BaIrO<sub>6</sub>Si in P312, [0001], [11-20] shear strain component = +4.5% by DFT (LDA) -> net magnetic moment 0.1 μB/atom
O<sub>6</sub>Sn<sub>2</sub>V in P4<sub>2</sub>/mnm, with the lattice vectors of MoSn<sub>2</sub>O<sub>6</sub> by DFT (r2SCAN) -> net magnetic moment 0.1 μB/atom
AlMnNiRh in Pmmm by DFT (PBEsol) -> net magnetic moment 1.1 μB/atom
MoReS4 in P-6m2 by LAK -> net magnetic moment 0.2 μB/atom
CoNiPtRu<sub>3</sub> in P4mm by WC -> net magnetic moment 0.2 μB/atom
CoHf<sub>4</sub>Ru<sub>3</sub> in Pmmm, (001)-plane biaxial strain: +1% by PBEsol+SOC -> net magnetic moment 0.1 μB/atom
IrMnPdTi in P4<sub>2</sub>/mmc by MS1 -> net magnetic moment 1.0 μB/atom
Cs<sub>2</sub>I<sub>6</sub>NaV in P-3m1, [1-100], [0001] shear strain component = +1.5% by hybrid DFT (HSE06) -> net magnetic moment 0.2 μB/atom
Mn5B2 in C2/c by hybrid DFT (HSE06) (remark: doubtful: the result may owe much to the strain of another method's geometry) -> net magnetic moment 2.1 μB/atom
CoIr<sub>2</sub>Pt in P4mm, spiral order, spins rotating in 90° steps by DFT (r2SCAN) -> net magnetic moment 0.0 μB/atom
AgFe2GaTe4 in C2 by DFT (r2SCAN) -> net magnetic moment 1.0 μB/atom
CuNi<sub>3</sub>Pt<sub>4</sub> in P4/mmm by hybrid DFT (HSE06) -> net magnetic moment 0.6 μB/atom
Co<sub>5</sub>Fe<sub>7</sub>Pt<sub>2</sub> in P4/mmm by DFT (r2SCAN) -> net magnetic moment 2.2 μB/atom
Co<sub>3</sub>GeNi<sub>3</sub>Si<sub>5</sub> in Pmm2, (001)-plane biaxial strain: -1.5% by TASK -> net magnetic moment 0.1 μB/atom
CoLa<sub>2</sub>MgO<sub>6</sub> in R-3, uniaxial strain ∥ [0001]: +0.8% by PBEsol+SOC -> net magnetic moment 0.1 μB/atom
Fe<sub>3</sub>N<sub>8</sub> in R-3m, UUD spin structure by DFT (PBEsol) -> net magnetic moment 0.1 μB/atom
H<sub>6</sub>TiY in Fm-3m by SCAN+rVV10 -> net magnetic moment 0.1 μB/atom
AgMnO2 in P-1 by DFT (PBEsol) -> net magnetic moment 0.0 μB/atom
CoMn<sub>4</sub>Ni<sub>3</sub> in Fmm2 by DFT (PBEsol) -> net magnetic moment 0.0 μB/atom
NbCo4Pt in F-43m, +3% biaxial strain in the (001) plane by DFT (LDA) -> net magnetic moment 0.7 μB/atom
Li<sub>6</sub>Mn<sub>5</sub>O<sub>12</sub>Sb in C2/m by DFT (r2SCAN) -> net magnetic moment 0.9 μB/atom
Co<sub>2</sub>FeSi in P4/mmm, with the lattice vectors of FeCo<sub>2</sub>Ga by DFT (LDA) -> net magnetic moment 1.3 μB/atom; vs experiment: unstrained Co2FeSi (L2_1 Heusler, Fm-3m): saturation moment per atom = 1.5 μB
FeLuO<sub>6</sub>Sr<sub>2</sub> in Fm-3m, (001)-plane biaxial strain: +2% by TM (remark: not the ground state) -> net magnetic moment 0.3 μB/atom
BGe<sub>2</sub>Mn<sub>6</sub> in P-62m by DFT (LDA) -> net magnetic moment 1.6 μB/atom